First-principles data

| compound | space group | theory | result |
|---|---|---|---|
| triclinic Na₂Ba₂UO₂S₄ | P1̄ | DFT (r2SCAN) | 5p orbital population per Ba atom (occupied states) 6.0; occupied Ba 5p band centre relative to the VBM -11.69 eV; 6d orbital population per U atom (occupied states) 2.3; occupied U 6d band centre relative to the VBM -3.83 eV; 5f orbital population per U atom (occupied states) 2.7; occupied U 5f band centre relative to the VBM -2.03 eV |
| tetragonal RbTl₄F₅ | I4/m | DFT (r2SCAN) | electron DOS effective mass 1.9 m₀; effective density of states in the conduction band at 300 K 6.7e+19 cm^-3; CB1–CB2 separation 0.56 eV; valence-band hole effective mass 0.95 m₀; valence-band density-of-states effective mass 2.9 m₀; effective valence band density of states (300 K) 1.2e+20 cm^-3 |
| orthorhombic AgZnCo₂F₈ | Cmmm | hybrid DFT (HSE06) | magnitude of the largest Co magnetic moment within atomic spheres 2.64 Bohr magnetons; magnitude of the largest Ag magnetic moment within atomic spheres 0.61 Bohr magnetons; magnitude of the largest F magnetic moment within atomic spheres 0.14 Bohr magnetons |
| SnP2S6 | R3 | r2SCAN+rVV10 | avg. Bader vol. (Sn) 15.3 Å^3; avg. Bader vol. (P) 11.0 Å^3; avg. Bader vol. (S) 27.7 Å^3 |
| monoclinic KNiPaTe₃ | P2₁/m | hybrid DFT (HSE06) | computed VBM–CBM gap 0.76 eV |
| cubic Sr₃Ni₄Sn₄ | I4̄3m | DFT (r2SCAN) | magnitude of the Ni quadrupole coupling constant 0.438 MHz; max. NQR freq. (Ni) 0.219 MHz; electric field gradient V_zz at Sn -14.6 ×10²¹ V/m²; η_Q(Sn) 0.00 |
| cubic Na₄BaCu₃F₁₂ | Im3̄ | r2SCAN shifted to the HSE06 gap | long-wavelength limit of the optical refractive index n_∞ 1.45; ion-clamped dielectric constant 2.09; n(589 nm) 1.45; Abbe no. 85; direct absorption onset at α = 1 μm⁻¹ 5.93 eV; computed blueshift of the absorption onset from the bandgap 0.44 eV |
| rhombohedral CaSbO₃ | R3 | DFT (r2SCAN) | volume 13.9 Å^3/atom |
| ScHfNiCu | F-43m | DFT (r2SCAN) | unscreened Drude plasma energy 4.23 eV; lowest plasmon energy ħω_pl 14.29 eV; solar absorptance α_s (opaque) 42 %; visible light transmission (VLT) through a 10 nm film 41 %; avg. Im ε_inter for λ from 800 to 2500 nm 30 |
| orthorhombic Y₄CoNi₃ | Pmm2 | DFT (r2SCAN) | volume 20.4 Å^3/atom |
| orthorhombic manganese(III) arsenate | Pnma | hybrid DFT (HSE06) | computed smallest direct band-gap energy E_g,dir 2.97 eV |
| orthorhombic LaSc₃Pt₂ | Pmc2₁ | DFT (r2SCAN) | minimum scandium–platinum bond distance d_min 2.63 angstrom; minimum lanthanum–platinum bond distance d_min 2.95 angstrom |
| rhombohedral PbFeO₃ | R3̄ | r2SCAN+U | minimum iron–oxygen bond distance d_min 2.00 angstrom; minimum lead–oxygen bond distance d_min 2.25 angstrom |
| monoclinic Li₂Mn₃CrO₈ | C2/m | r2SCAN+U shifted to the HSE06 gap | long-wavelength limit of the optical refractive index n_∞ 2.21; ion-clamped dielectric constant 4.89; n(589 nm) 2.32; birefringence Δn at long wavelengths 0.094; optical anisotropy Δn (589 nm) 0.101; direct absorption onset at α = 1 μm⁻¹ 2.61 eV |
| monoclinic C₁₀H₁₈O₄ | P2₁/c | r2SCAN+rVV10 | minimum hydrogen–oxygen bond distance d_min 1.02 angstrom; minimum carbon–hydrogen bond distance d_min 1.09 angstrom; minimum carbon–oxygen bond distance d_min 1.23 angstrom |
| cubic Ru₂Zn₃ | P4₁32 | DFT (r2SCAN) | shortest Ru–Ru bond length 2.44 angstrom; shortest Zn–Zn bond length 2.68 angstrom |